Computed values

1. Nd5Tl2Te2 [Cmce]: a learned potential, on slabs that it relaxed and DFT didn't mean surface energy of the equilibrium shape, from slabs that a learned potential relaxed and DFT didn't 0.95 J/m², share of the equilibrium shape on its main form of face, from slabs that a learned potential relaxed and DFT didn't 32 %, flatness of the equilibrium shape, from slabs that a learned potential relaxed and DFT didn't 1.43, elongation of the equilibrium shape, from slabs that a learned potential relaxed and DFT didn't 1.02, sphericity of the equilibrium shape, from slabs that a learned potential relaxed and DFT didn't 0.93